First-principles data

compound & theory & near-Fermi-level density of states (DOS, window half-width ≈ 0.2 eV) [states/eV per atom] \\
\hline
orthorhombic tungsten monophosphide & PBEsol & 0.398 \\